Computed values

- W4Mo5 (space group I4/mmm, No. 139): DFT-PBEsol density of states within about 0.4 eV of the Fermi level 0.575 states/eV per atom, shear modulus (Hill average) 140.0 GPa, Young's modulus (Hill average) 363.5 GPa, elastic constant C11 519.3 GPa, elastic constant C12 184.4 GPa, elastic constant C13 195.0 GPa
- TaVGe (space group Pnma, No. 62): mBEEF density of states within about 0.4 eV of the Fermi level 0.430 states/eV per atom
- Pt2Cu (space group P3m1, No. 156), neutral antisite platinum on the copper sublattice (Pt_Cu) (next to 3 Cu and 9 Pt), 36 atoms/cell: r2SCAN+SOC density of states within about 0.4 eV of the Fermi level 0.802 states/eV per atom
- Zr6MnS2 (space group P31m, No. 157), neutral antisite manganese on the sulfur sublattice (Mn_S), 27 atoms/cell: DFT-r2SCAN density of states within about 0.4 eV of the Fermi level 0.776 states/eV per atom, spin polarisation near the Fermi level -5.55 %, largest spin moment on one atom 3.435 μB
- MgPd14Sb (space group P4/mmm, No. 123): DFT-r2SCAN density of states within about 0.4 eV of the Fermi level 1.087 states/eV per atom
- Cu3AsS3Se (space group Cm, No. 8), copper-site silver (Ag_Cu) (site 1 of 2), 1-in-12 replacement: DFT-r2SCAN density of states within about 0.4 eV of the Fermi level 0.215 states/eV per atom
- Ta3WS7Se (space group Cm, No. 8), sulfur-site antimony (Sb_S) (site 2 of 7), 1-in-21 replacement: rVV10 density of states within about 0.4 eV of the Fermi level 0.528 states/eV per atom
- Hf3Zr5Au8In4 (space group Amm2, No. 38): DFT-HSE06 density of states within about 0.4 eV of the Fermi level 0.434 states/eV per atom, energy of mixing from Hf2Au2In and Zr2Au2In in the P42/mnm structure -0.135 meV/atom
- Y3AsS2 (space group Immm, No. 71): DFT (LDA) density of states within about 0.4 eV of the Fermi level 0.380 states/eV per atom
- NiTi (space group P2_1/m, No. 11): DFT-r2SCAN density of states within about 0.4 eV of the Fermi level 0.743 states/eV per atom
- In3Te4 (space group R-3m, No. 166), indium-site iridium (Ir_In) (site 2 of 2), 1-in-12 replacement: rVV10 density of states within about 0.4 eV of the Fermi level 0.340 states/eV per atom
- TaPd (space group P4/nmm), Mo substituting for Pd, 1 in 16: DFT-HSE06 density of states within about 0.4 eV of the Fermi level 0.405 states/eV per atom